formula, space group, method, remark, mixing enthalpy with respect to R3 CoNi3GeSi3 and R3 CoRu3GeSi3 [meV per atom]
Co2Ge2Ni3Ru3Si6, P1, HISS, doubtful: it includes the strain energy of another functional's geometry, 5.588